{"formula": "wurtzite silicon carbide", "case": "initialized in the wurtzite phase", "xc": "DFT-PBE", "remark": "doubtful: it includes the strain energy of another functional's geometry", "energy relative to the P63mc structure [meV/atom]": 3.45}